First-principles data

r²SCAN gives a vacancy of N next to a vacancy of Si in β-Si3N4 (space group P63/m) (on the N site with 3 Si neighbours at a mean 1.73 Å, net spin 2 μB at charge +1 and 1 μB at charge 0) (remark: such barriers missed their lab check, and real ones can be far lower) a classical capture barrier from the configuration-coordinate curves (hole capture at charge 0) of 0.01 eV and a Marcus capture barrier (hole capture at charge 0) of 0.02 eV.
HSE gives Mo on Ga's site in wurtzite GaN (space group P63mc) (net spin 1 μB at charge +2 and 2 μB at charge +1) (remark: from an extrapolated curve; such barriers missed their lab check, and real ones can be far lower) a classical capture barrier from the configuration-coordinate curves (hole capture at charge +1) of 0.16 eV.
r²SCAN gives the N(i) defect in 4H-silicon carbide (net magnetization 1 μB (q = 0), 0 μB (q = -1), metastable geometry for q = 0) (remark: such barriers missed their lab check, and real ones can be far lower) a classical capture barrier from the configuration-coordinate curves (electron capture at charge 0) of 0.09 eV, a Marcus capture barrier (electron capture at charge 0) of 0.00 eV, a classical capture barrier from the configuration-coordinate curves (hole capture at charge -1) of 0.22 eV and a Marcus capture barrier (hole capture at charge -1) of 0.02 eV.
DD-r2SCAN predicts that the Ru(i) defect in monoclinic hafnia (total magnetic moment 1 μB for q = +3 and 2 μB for q = +2) (remark: a lower electronic state was found; the spin is unsure; from an extrapolated curve; such barriers missed their lab check, and real ones can be far lower) has a classical capture barrier from the configuration-coordinate curves (electron capture at charge +3) of 0.74 eV.